crystal & space group & case & functional & remark & result \\
\hline
amorphous 3:1:1 indium-gallium-zinc oxide & - & Ga atom (bonded to 4 O; 2.95 Å from the defect) at an O vacancy with one H 2.2 Å away (charge -1; as H on metal; the missing O was bonded to 2 In and 1 Zn; the metals nearest to the vacant site are In at 1.6 Å, Zn at 1.7 Å, In at 2.4 Å, Ga at 3.3 Å and In at 3.5 Å) & LAK on r2SCAN geometries & such values missed their lab check; a learned potential made the glass; it may ionize in a larger cell; metals trap two of the electrons, and in HSE06 such forms are almost never as stable as charge +1 & quadrupole coupling C_Q of ⁷¹Ga 25.9 MHz \\
aqueous-phase oxidative attack of H$_{2}$O$_{2}$ on the Ge–Ge bond of a GeH$_{2}$(GeH$_{3}$)-GeH$_{3}$ cluster representing germanium & - & 4 further explicit waters, etchant at 1 mol/L, one-step oxidation & ωB97M-V/C-PCM//B3LYP-D4 & this method missed its lab check & Gibbs energy of the reactant complex relative to the separated reactants (25 °C) 47.5 kJ/mol; Gibbs energy of the transition state relative to the separated reactants (2 Ge-O bonds form, Ge-Ge breaks and O-O breaks, 25 °C) 168.3 kJ/mol; Gibbs energy of the product complex relative to the separated reactants (25 °C) -315.2 kJ/mol \\
TDMAT on clean Pd(111) & - & coverage 0.95 per nm², intact & r2SCAN+rVV10 & - & net Bader charge on the adsorbate 0.33 e; work function change on adsorption -1.97 eV \\
amorphous 3:2:1 indium-gallium-zinc oxide & - & In atom (bonded to 6 O; 2.55 Å from the defect) at interstitial H (charge +1; as a hydroxyl; nearest metals Ga at 2.4 Å, In at 2.6 Å, Ga at 2.7 Å, Ga at 2.7 Å and In at 3.2 Å) & r²SCAN & such values missed their lab check, which had only other elements; a learned potential made the glass; the sign means little, as η is near 1 & quadrupole coupling C_Q of ¹¹⁵In 226 MHz; field-gradient asymmetry η 0.97 \\
gaseous Al2Me6 & - & name: trimethylaluminium dimer & binary-encounter-Bethe (BEB) theory on G0W0 levels//ωB97X-D3(BJ) & this method missed its lab check & peak total electron-impact ionization cross section 26.0 Å² \\
Nb$_{2}$N (diniobium nitride) & P-31m & vacancy-mediated osmium diffusion, on Nb's site, paired with a vacancy of Nb, rich limits set by the pure elements or spontaneous vacancies, ignoring other compounds & optB86b-vdW on r2SCAN geometries & the same calculation in r2SCAN missed its lab check; diffusion in real samples may be far faster & activation energy of diffusion with equilibrium vacancies (Nb-rich) 5.69 eV; activation energy of diffusion with equilibrium vacancies (N-rich) 4.11 eV \\
isolated Mg atom dissolved in borosilicate glass (B/Si = 4/15) & - & Fermi level at mid-gap & DD-PBE0 on r2SCAN geometries & not checked against measurements; the glass is a bond-switching model & most stable charge state 2 e \\
the reactant complex of the gas-phase protolysis PtCl2(CO)2 + CH3C(O)OH → Pt(CH3C(O)O)Cl(CO)2 + HCl & - & singlet & ωB97M-V//ωB97X-D3(BJ) & not checked against measurements & enthalpy at 298 K relative to the separated reactants -39.2 kJ/mol \\
Ga-Zn-O in the amorphous phase (Ga:Zn at. ratio 1:1) & - & Zn atom (bonded to 4 O; 3.63 Å from the defect) at an O vacancy (charge 0; the missing O was bonded to 1 Ga and 3 Zn; nearest metals Zn at 1.6 Å, Ga at 1.6 Å, Zn at 1.8 Å, Ga at 3.0 Å and Zn at 3.0 Å) & LAK on r2SCAN geometries & such values missed their lab check; a learned potential made the glass & quadrupole coupling C_Q of ⁶⁷Zn 15.2 MHz \\
the reaction SiCl2I2* → SiClI2* + Cl* on Ni/Si-terminated NiSi(010) (axes b < a < c) & - & - & RPBE//rev-vdW-DF2 & the path may rise further; only an estimate, as no saddle converged & energy of the transition state relative to the gas-phase reactant 0.56 eV \\
α-quartz SiO2 & P3221 & Hf on Si's site next to Sn on Si's site, charge +1, spin 1/2, about C1 symmetry, nucleus: Si with 4 O at 1.61 to 1.62 Å, 4.74 Å from the atom with the most spin & HSE06 & the isotropic part lacks core polarization & principal ²⁹Si hyperfine value (smallest in size) 0.45 MHz; principal ²⁹Si hyperfine value (middle in size) 0.73 MHz; principal ²⁹Si hyperfine value (largest in size) 0.75 MHz \\
OH-terminated anatase TiO$_{2}$(001) with 4.7 terminal OH groups per nm² & - & reaction O-H* + O-Ti(OEt)3* → (O)2Ti(OEt)2* + EtOH (later ligand exchange; following O-H* + Ti(OEt)4 → O-Ti(OEt)3* + EtOH; the grafted Ti is bonded to one O and one OH of the surface), 1.28 nm² cell & r2SCAN+rVV10 & not checked against measurements & reaction energy (to the separated products) 1.09 eV; reaction energy (to the separated products, at the best site found) 1.04 eV; reaction energy (to the adsorbed products, before desorption) 0.42 eV; desorption energy of the gaseous product 0.67 eV \\
an adlayer of Me-amd on Al/Ru-terminated RuAl(110) & - & 1.77 nm² cell, Me-amd: N,N'-dimethylacetamidinate & RPBE//rev-vdW-DF2 & not checked against measurements & mean formation energy per adsorbate (0.6 per nm², against CH4(g), NH3(g) and H2(g)) 4.80 eV; mean formation energy per adsorbate (1.1 per nm², against CH4(g), NH3(g) and H2(g)) 4.82 eV; mean formation energy per adsorbate (1.7 per nm², against CH4(g), NH3(g) and H2(g)) 4.82 eV; mean formation energy per adsorbate (2.3 per nm², against CH4(g), NH3(g) and H2(g)) 4.87 eV; mean formation energy per adsorbate (2.8 per nm², against CH4(g), NH3(g) and H2(g)) 5.12 eV; mean formation energy per adsorbate (3.4 per nm², against CH4(g), NH3(g) and H2(g)) 5.40 eV \\
Cl-terminated Si(111) with one Cl per top-layer Si atom & - & etch step F(g) → F (on the site's own Si), with none of the surface's bonds parted (the first reaction of F• near the Si-Si back bond of (*Si)3SiCl), 1.15 nm² cell & HSE06-D3(BJ)//r2SCAN+rVV10 & this method missed its lab check on barriers; another bond may react more easily; its electronic state is in doubt; semilocal DFT tends to lower or remove radicals' barriers; the etchant has already bound at the start; the saddle covers only part of the step; the saddle may be that of another motion & reverse barrier 0.40 eV \\
AlCl₃(a) → AlCl₂(a) + Cl(a) on Al-terminated Al₃Ta(110) predosed to a coverage of 15.1 F atoms/nm² & - & supercell area of 1.4 nm² & harmonic transition-state theory on r2SCAN+rVV10//rev-vdW-DF2 & the same calculation in rev-vdW-DF2 missed its lab check on clean surfaces' barriers; the surface itself rearranges; the layer rearranges into a lower form than its reference; it may split as it lands; counts from the reactant's rearranged layer; the search may have missed a lower arrangement of the layer; may include a further rebuilding of the surface; may be too fast, as any rise to the separated fragments isn't counted & log10 of the forward rate constant in s⁻¹ (200 °C) 10.7; log10 of the forward rate constant in s⁻¹ (300 °C) 11.0; log10 of the forward rate constant in s⁻¹ (400 °C) 11.3 \\
O-precovered Rh(211) (5.6 O per nm²) with adsorbed CHCCCHCHC & - & 1.07 nm² cell & r2SCAN+rVV10//rev-vdW-DF2 & the same calculation in rev-vdW-DF2 missed its lab check on clean surfaces; the layer rearranges into a higher form than its reference, and a lower one may exist; the search may have missed a lower arrangement of the layer; the slab's lower magnetic state isn't used & formation energy (against CH4(g) and H2(g)) 7.73 eV; change in adsorption energy from the clean surface (positive if weaker) 1.27 eV \\